First-principles data

1. BiGaO3 in Pcca: DFT-HSE06 calculated least direct gap 3.17 eV